Calculated properties

HSE12s run on Y4Au3Zn(110) (P4/mmm, No. 123), 10.1 Å slab finished: calculated energy gap = 0.00 eV